Simulation summary

chalcopyrite CdSnP$_{2}$ by r2SCAN, without spin-orbit coupling, averaged at 300 K, over all directions => ⟨m$_{h}$*⟩ 0.40 m_e
LiNiMnO4 [Imma] by r2SCAN+U, averaged at 300 K => ⟨m$_{h}$*⟩ 1.97 m_e